We ran PBE on rhombohedral NbTaSc₂Se₆ (R3) (at 2 GPa) and found that its volumetric change is -3.182 %. When tetragonal MoZrHf₂N₄ (P4mm) (at 6 GPa) is calculated with r²SCAN, the volumetric change is -2.161 %. When rhombohedral NbVSiN (R3m) (at 6 GPa) is calculated with r²SCAN, the volumetric change is -3.029 %. We ran PBEsol on WMoO6 (P4/mmm) (at 5 GPa) and found that its volumetric change is -2.012 %. We ran PBE+D3(BJ) on hexagonal ReMo₃S₈ (P-6m2) (at 1.5 GPa) and found that its volumetric change is -2.599 %. We ran PBE+D3(BJ) on hexagonal AlB₃N₄ (P-6m2) (at 4 GPa) and found that its volumetric change is -9.491 %. When tetragonal Hf₂SnSrO₆ (P4/mmm) (at 6 GPa) is calculated with PBEsol, the volumetric change is -3.111 %. When GaN (at 4 GPa) is calculated with PBEsol, the volumetric change is -2.004 %. We ran PBE on trigonal SnInAu₂Ni (P3m1) (at 1.5 GPa) and found that its volumetric change is -1.862 %. When tetragonal CrWO₆ (P4/mmm) (at 12 GPa) is calculated with PBEsol, the volumetric change is -4.709 %. When tetragonal InCuO₂ (P4mm) (at 6 GPa) is calculated with PBE, the volumetric change is -10.48 %. We ran PBE on tetragonal Zn₄PbSe₅ (I4/mmm) (at 4.5 GPa) and found that its volumetric change is -6.467 %. When La2ScAlO6 (P4/mmm) (at 2.5 GPa) is calculated with r²SCAN, the volumetric change is -1.283 %. We ran PBEsol on rhombohedral Fe₂BiLaO₆ (R32) (at 2.5 GPa) and found that its volumetric change is -1.485 %. We ran PBEsol on palladosilicide (Pd₂Si) (at 7.5 GPa) and found that its volumetric change is -3.362 %. When trigonal SnVSr₂S₆ (P-3m1) (at 3 GPa) is calculated with PBEsol, the volumetric change is -6.208 %. When tetragonal Al₄CuRh (P4/mmm) (at 10 GPa) is calculated with r²SCAN, the volumetric change is -7.308 %. When tetragonal VTaSe₅ (I4mm) (at 3 GPa) is calculated with PBEsol, the volumetric change is -6.723 %. We ran PBEsol on Ta2NbW2C5 (R-3m) (at 5 GPa) and found that its volumetric change is -1.352 %. We ran PBEsol on Nb4MoN5 (R-3m) (at 10 GPa) and found that its volumetric change is -2.743 %. When tetragonal zircon VBiO₄ (I4₁/amd) (at 6 GPa) is calculated with PBEsol, the volumetric change is -4.362 %. When hexagonal AlLa₂As₃ (P-6m2) (at 0.5 GPa) is calculated with PBEsol, the volumetric change is -0.738 %. We ran PBE on tetragonal Ta₂SrLi₂S₇ (I4/mmm) (at 8 GPa) and found that its volumetric change is -13.33 %. We ran r²SCAN on trigonal MoNb₅C₃B₃ (P3m1) (at 2.5 GPa) and found that its volumetric change is -0.897 %. We ran PBE+D3(BJ) on V2SSe2 (P-3m1) (at 1 GPa) and found that its volumetric change is -6.278 %. When hexagonal MoNbN₂ (P-6m2) (at 10 GPa) is calculated with r²SCAN, the volumetric change is -2.781 %. When Ba2TiPbO6 (P4/mmm) (at 15 GPa) is calculated with PBE, the volumetric change is -9.025 %. We ran PBEsol on tetragonal Hf₂CaBaO₆ (I-42m) (at 4.5 GPa) and found that its volumetric change is -2.656 %. When trigonal Mg₄As₂O₉ (P-3) (at 6 GPa) is calculated with PBE, the volumetric change is -3.747 %. We ran PBE on HfWO5 (I4mm) (at 10 GPa) and found that its volumetric change is -8.011 %. We ran PBE on BaSrZr2O6 (P4/mmm) (at 4 GPa) and found that its volumetric change is -2.478 %. We ran r2SCAN+D3(BJ) on tetragonal MgSnO₂ (P4mm) (at 8 GPa) and found that its volumetric change is -17.85 %.